gas-phase reaction InMe2(OAc) → InMe2 + OAc | a collision-limit estimate on PBE0-D3(BJ) (remark: not checked against measurements) | upper-limit estimate of log10(k∞ / s⁻¹) at T = 200 °C: -27.5 | upper-limit estimate of log10(k∞ / s⁻¹) at T = 300 °C: -19.3 | upper-limit estimate of log10(k∞ / s⁻¹) at T = 400 °C: -13.6
[AsO4]³⁻ in aqueous solution, tetrahedral, singlet | ωB97M-V/SMD//B3LYP-D4 with no outer waters | HOMO energy: -8.767 eV | lowest unoccupied molecular orbital (LUMO) energy (state may be diffuse): 1.217 eV | solvation energy ΔE_solv in implicit solvent: -2113.0 kJ/mol | μ (center-of-mass origin): 0.01 D
dissociative electron ionisation of isolated Mo(CO)5(N2) (products: Mo(CO)5, N2⁺, 2 e⁻) | B2GP-PLYP-D3(BJ)//ωB97X-D3(BJ) (remark: not checked against measurements) | thermochemical threshold at 0 K: 16.50 eV
reaction CuHF(g) + e⁻ → CuF(g) + H⁻(g) | B2GP-PLYP-D3(BJ)//ωB97X-D3(BJ) (remark: not checked against measurements) | thermochemical threshold at 0 K: 0.79 eV